DFT results

compound; system; method; remark; ⟨ICOHP⟩ of intact O–Ti back bonds before modification (lifted surface O bearing 1 added H) [eV]; mean ICOHP after surface treatment for the intact oxygen–titanium back bonds of a lifted surface O attached to 1 added H [eV]
initially clean TiO2-terminated tetragonal SrTiO3(001) slab with 2.5 HF per square nanometre adsorbed; 1.21 nm² cell; r2SCAN+rVV10; "a rebuilt layer, which a real surface needn't reach; from a provisional projection"; -4.58; -6.34